Simulation summary

Calculations on the band of the Si-O stretch of OH bonded to Si (mixed with the motion of the slab's own bonds; bend of OH bonded to Hf and Si; 5 modes per cell) at the reacting site after the step O-H* + Hf(OMe)4 → O-Hf(OMe)3* + MeOH on (101) surface of α-cristobalite SiO<sub>2</sub> with 4.9 Q³ silanols/nm² (1.6 nm² cell) with r2SCAN+rVV10 (remark: the product may have lower forms) yield a mean length of the stretching bonds of 1.617 Å, a Cartesian force constant between the bond's two atoms (along the bond) of 28.2 eV/Å² and a share of the named motion in the band of 57 %.